DFT results

compound  functional  remark  adsorption energy from the free atom (negative if bound) [eV]
single aluminum adatom on aluminum (111) with gold on a quarter of the top-layer lattice sites  DFT (PBEsol)  the same calculation in r2SCAN+rVV10 missed its lab check on metal adatoms; the added element's arrangement is assumed  -3.030
lone W adatom on the Zr-alloyed Mo(110) surface, with Zr in 25% of top-layer sites  DFT (PBEsol)  the same calculation in r2SCAN+rVV10 missed its lab check on metal adatoms; the added element's arrangement is assumed  -7.423
lone W adatom on the Ag-alloyed Cu(100) surface, with Ag in 25% of top-layer sites  DFT (PBEsol)  the same calculation in r2SCAN+rVV10 missed its lab check on metal adatoms; the adatom is metastable, as it's lower once it enters or rearranges the surface; the added element's arrangement is assumed  -3.835
a single Os adatom on Ru(10-10)  RPBE  the same calculation in r2SCAN+rVV10 missed its lab check on metal adatoms; the program warned about an electronic state; functionals disagree on its spin; the slab's magnetism may be an artefact  -6.122